Calculated properties

Formula & System & Theory & Remark & Result \\
\hline
adsorbate-free Rh (111) facet & C atom (bonded to 2 C and N, and to Rh of the surface) of intact adsorbed aniline, adsorbed at an areal density of 1.01/nm² & RPBE ΔSCF on r2SCAN+rVV10 geometries & its lab check passed, but had no case like this & carbon 1s electron binding energy below the Fermi level after calibration against a single experimental peak 285.68 eV \\
hydroxylated (-111) face of monoclinic-phase ZrO2 bearing 4.5 bridging OH groups per square nanometer & C atom (in C2H3O2; bonded to 2 O and C) of reacted acetic acid (split into C2H3O2 (on Zr) and H (on O)), adsorbed at an areal density of 0.75/nm² & r2SCAN ΔSCF on r2SCAN+rVV10 geometries & its lab check passed, but had no case like this; other products may be lower; less sure, as electrons probably drifted into a level that the hole pulls down & C 1s BE (vs. E_vac of the adsorbate-free surface, one-point calibration to experiment) 293.46 eV \\
adsorbate-free Co (0001) facet & C atom (in C5O5W; bonded to O and W; one of 3 alike) of reacted W(CO)6 (split into C5O5W (on Co) and CO (on Co)), adsorbed at an areal density of 1.19/nm² & RPBE ΔSCF on r2SCAN+rVV10 geometries & its lab check passed, but had no case like this; other products may be lower & carbon 1s electron binding energy below the Fermi level after calibration against a single experimental peak 285.47 eV \\
dehydrated amorphous SiO2 with strained, exposed Si sites and 1.4 free OH/nm² & C atom (bonded to H and 2 C; one of 3 alike) of intact adsorbed pyridine, adsorbed at an areal density of 0.69/nm² & HSE06 ΔSCF on r2SCAN+rVV10 geometries & its lab check passed, but had no case like this; one small patch, and a learned potential made the glass; the surface is metastable, as it has a lower form; less sure, as electrons probably drifted into a level that the hole pulls down & C 1s BE (vs. E_vac of the adsorbate-free surface, one-point calibration to experiment) 292.07 eV \\
clean CoSi2(111) with the surface stacking sequence Si/Co/Si & C atom (bonded to O and Co; C-O 1.14 Å, C-Co 1.75 Å) of intact adsorbed Co(CO)3(NO), adsorbed at an areal density of 0.91/nm² & RPBE ΔSCF on r2SCAN+rVV10 geometries & its lab check passed, but had no case like this; at best metastable, as a reacted form is lower & carbon 1s electron binding energy below the Fermi level after calibration against a single experimental peak 286.32 eV \\
adsorbate-free Ir (111) facet & C atom (bonded to 2 H and 2 C) of intact adsorbed EtCOOH, adsorbed at an areal density of 0.98/nm² & r2SCAN ΔSCF on r2SCAN+rVV10 geometries & its lab check passed, but had no case like this; the hole is probably overscreened in this small cell; a charge-transfer final state, so the main line may lie higher & carbon 1s electron binding energy below the Fermi level after calibration against a single experimental peak 285.64 eV \\
gaseous trifluoroacetylacetone (enol) (Htfac) & C atom (bonded to 3 H and C), free molecule & HSE06 ΔSCF on r2SCAN+rVV10 geometries & - & C 1s BE (vs. E_vac, one-point calibration to experiment) 291.75 eV; C 1s binding energy shift relative to C bonded to 4 H in gas-phase CH4 0.91 eV \\
adsorbate-free Al (111) facet & C atom (in C3H9Si; bonded to 3 H and Si; one of 3 alike) of the adsorbed product of the step SiMe3(NMe2) → SiMe3* + NMe2*, adsorbed at an areal density of 0.91/nm² & PBEsol ΔSCF on r2SCAN+rVV10 geometries & its lab check passed, but had no case like this; the product may have lower forms & carbon 1s electron binding energy below the Fermi level after calibration against a single experimental peak 283.97 eV \\
bare (100) face of TiN & C atom (bonded to 3 H and In; one of 3 alike) of intact adsorbed InMe3, adsorbed at an areal density of 0.86/nm² & RPBE ΔSCF on r2SCAN+rVV10 geometries & its lab check passed, but had no case like this; the hole is probably overscreened in this small cell & carbon 1s electron binding energy below the Fermi level after calibration against a single experimental peak 284.50 eV \\
bare NiAl(110) & C atom (bonded to 3 H and C) of intact adsorbed EtSH, coverage 1.08 per nm² & PBEsol ΔSCF on r2SCAN+rVV10 geometries & its lab check passed, but had no case like this; the hole is probably overscreened in this small cell; a charge-transfer final state, so the main line may lie higher & carbon 1s electron binding energy below the Fermi level after calibration against a single experimental peak 285.84 eV \\
hydroxylated monoclinic HfO2(-111), with 2.3 terminal OH and 2.3 bridging OH per nm² & C atom (in C7H12HfNO; bonded to 3 H and N; one of 2 alike) of the adsorbed product of the step O-Hf(C5H5)(NMe2)2* + H2O → O-Hf(C5H5)(NMe2)(OH)* + HNMe2 (earlier: HfCp(NMe2)3 binds at O-H and loses NMe2 as HNMe2), coverage 0.76 per nm² & r2SCAN ΔSCF on r2SCAN+rVV10 geometries & its lab check passed, but had no case like this; the product may have lower forms & C 1s BE (vs. E_vac of the adsorbate-free surface, one-point calibration to experiment) 290.16 eV \\
amorphous Al2O3 surface at a coverage of 7.2 OH per nm² & C atom (bonded to 3 H and B; C-B 1.61 Å) of intact adsorbed BMe3, adsorbed at an areal density of 0.90/nm² & r2SCAN ΔSCF on r2SCAN+rVV10 geometries & its lab check passed, but had no case like this; one small patch, and a learned potential made the glass; the surface is metastable, as it has a lower form & C 1s BE (vs. E_vac of the adsorbate-free surface, one-point calibration to experiment) 288.11 eV \\
Ru(0001), with a full layer of H in fcc hollows & C atom (in C6H19N2Si, which has no bond to the surface; bonded to 3 H and Si; C-Si 1.87 Å) of reacted SiMe2(NMe2)2 (turned into C6H19N2Si (with H from the slab, with no bond to the surface)), coverage 0.99 per nm² & PBEsol ΔSCF on r2SCAN+rVV10 geometries & its lab check passed, but had no case like this; other products may be lower; a charge-transfer final state, so the main line may lie higher & carbon 1s electron binding energy below the Fermi level after calibration against a single experimental peak 286.18 eV \\
adsorbate-free Mo (110) facet & C atom (bonded to 3 H and Pt, and to Mo of the surface) of intact adsorbed Pt(MeCp)Me3, adsorbed at an areal density of 0.89/nm² & PBEsol ΔSCF on r2SCAN+rVV10 geometries & its lab check passed, but had no case like this; partly dissociated, with a bond stretched by over 18% & carbon 1s electron binding energy below the Fermi level after calibration against a single experimental peak 283.80 eV \\
bare C54-phase TiSi2(001) & C atom (bonded to H, 2 C and Hf; one of 2 alike) of intact adsorbed HfCp(NMe2)3, adsorbed at an areal density of 0.64/nm² & PBEsol ΔSCF on r2SCAN+rVV10 geometries & its lab check passed, but had no case like this; the thin slab distorts; the surface is metastable, as it has a lower form; partly dissociated, with a bond stretched by over 18% & carbon 1s electron binding energy below the Fermi level after calibration against a single experimental peak 284.40 eV \\
gaseous tris(acetylacetonato)aluminium (Al(acac)3) & C atom (bonded to 3 H and C; one of 6 alike), free molecule & HSE06 ΔSCF on r2SCAN+rVV10 geometries & its lab check passed, but lacked some of these elements & C 1s BE (vs. E_vac, one-point calibration to experiment) 290.49 eV; C 1s binding energy shift relative to C bonded to 4 H in gas-phase CH4 -0.36 eV \\
bare (110) face of RuAl & C atom (bonded to 3 H and In, and to Ru of the surface; one of 2 alike) of intact adsorbed InMe3, adsorbed at an areal density of 1.00/nm² & r2SCAN ΔSCF on r2SCAN+rVV10 geometries & its lab check passed, but had no case like this; at best metastable, as a reacted form is lower & carbon 1s electron binding energy below the Fermi level after calibration against a single experimental peak 283.30 eV \\
bare (10-10) face of AlN & C atom (bonded to H and 2 C, and to Al of the surface) of intact adsorbed MgCp2, adsorbed at an areal density of 1.08/nm² & r2SCAN ΔSCF on r2SCAN+rVV10 geometries & its lab check passed, but had no case like this; partly dissociated, with a bond stretched by over 18% & C 1s BE (vs. E_vac of the adsorbate-free surface, one-point calibration to experiment) 289.64 eV \\
Si(100)-(2×1):H,OH with one of each on every dimer and all OH along the same edge of the row & C atom (in a molecule with no bond to the surface; bonded to 3 H and N; one of 2 alike) of intact adsorbed SiMe3(NMe2), adsorbed at an areal density of 0.85/nm² & HSE06 ΔSCF on r2SCAN+rVV10 geometries & its lab check passed, but had no case like this & C 1s BE (vs. E_vac of the adsorbate-free surface, one-point calibration to experiment) 290.39 eV \\
bare (10-10) face of GaN & C atom (bonded to H and 2 C; one of 5 alike) of intact adsorbed aniline, adsorbed at an areal density of 1.01/nm² & PBEsol ΔSCF on r2SCAN+rVV10 geometries & its lab check passed, but had no case like this & C 1s BE (vs. E_vac of the adsorbate-free surface, one-point calibration to experiment) 290.22 eV \\
NiSi(010) (clean surface, Pnma indexing, b = shortest axis) & C atom (bonded to 3 H and N; one of 2 alike) of intact adsorbed HNMe2, adsorbed at an areal density of 0.89/nm² & PBEsol ΔSCF on r2SCAN+rVV10 geometries & its lab check passed, but had no case like this; the thin slab distorts; the surface is metastable, as it has a lower form & carbon 1s electron binding energy below the Fermi level after calibration against a single experimental peak 286.23 eV \\
amorphous Si3N4 with 4.3 NH2 and 4.3 NH per nm² & C atom (in CH3; bonded to 3 H, and to Si of the surface) of reacted InMe3 (split into C2H6In (on N) and CH3 (on Si)), coverage 0.86 per nm² & HSE06 ΔSCF on r2SCAN+rVV10 geometries & its lab check passed, but had no case like this; one small patch, and a learned potential made the glass; the surface is metastable, as it has a lower form; other products may be lower & C 1s BE (vs. E_vac of the adsorbate-free surface, one-point calibration to experiment) 288.31 eV \\
bare MgO(100) & C atom (bonded to H and 2 C; one of 5 alike) of intact adsorbed aniline, coverage 0.71 per nm² & PBEsol ΔSCF on r2SCAN+rVV10 geometries & - & C 1s BE (vs. E_vac of the adsorbate-free surface, one-point calibration to experiment) 289.65 eV \\
bare Cu(111) & C atom (bonded to 3 H and Al, and to Cu of the surface) of intact adsorbed AlMe3, coverage 1.14 per nm² & RPBE ΔSCF on r2SCAN+rVV10 geometries & its lab check passed, but had no case like this & carbon 1s electron binding energy below the Fermi level after calibration against a single experimental peak 283.50 eV \\
gaseous N,N'-di-tert-butylacetamidine (HtBu-amd) & C atom (bonded to 3 H and C; C-C 1.52 Å), isolated molecule & PBEsol ΔSCF on r2SCAN+rVV10 geometries & - & C 1s BE (vs. E_vac, one-point calibration to experiment) 290.60 eV; C 1s binding energy shift relative to C bonded to 4 H in gas-phase CH4 -0.24 eV \\
gaseous (di-sec-butylamino)silane (SiH3(NsBu2)) & C atom (bonded to 2 H and 2 C; one of 2 alike), free molecule & r2SCAN ΔSCF on r2SCAN+rVV10 geometries & - & C 1s BE (vs. E_vac, one-point calibration to experiment) 290.26 eV; C 1s binding energy shift relative to C bonded to 4 H in gas-phase CH4 -0.58 eV; initial-state contribution to the C 1s core-level shift relative to C bonded to 4 H in gas-phase CH4 0.45 eV; final-state contribution to the C 1s core-level shift relative to C bonded to 4 H in gas-phase CH4 -1.03 eV \\
p(2×2) asymmetric-dimer phase of clean Si0.5Ge0.5(100) & C atom (in CH3; bonded to 3 H, and to Si of the surface) of reacted AlMe3 (split into C2H6Al (on Ge and Si) and CH3 (on Si)), adsorbed at an areal density of 0.82/nm² & PBEsol ΔSCF on r2SCAN+rVV10 geometries & its lab check passed, but had no case like this; one random arrangement of the alloy; other products may be lower & C 1s BE (vs. E_vac of the adsorbate-free surface, one-point calibration to experiment) 288.83 eV \\
gaseous tetrakis(ethylmethylamido)hafnium (Hf(NEtMe)4) & C atom (bonded to 3 H and N; one of 4 alike), free molecule & RPBE ΔSCF on r2SCAN+rVV10 geometries & its lab check passed, but lacked some of these elements & C 1s BE (vs. E_vac, one-point calibration to experiment) 290.65 eV; C 1s binding energy shift relative to C bonded to 4 H in gas-phase CH4 -0.20 eV \\
hydroxylated bixbyite In2O3(111), with 3.4 bridging OH per nm² & C atom (in C9H24HfN3; bonded to 3 H and C; one of 3 alike) of the adsorbed product of the step O-H* + Hf(NEtMe)4 → O-Hf(NEtMe)3* + HNEtMe, coverage 0.56 per nm² & HSE06 ΔSCF on r2SCAN+rVV10 geometries & its lab check passed, but had no case like this; the product may have lower forms & C 1s BE (vs. E_vac of the adsorbate-free surface, one-point calibration to experiment) 288.68 eV \\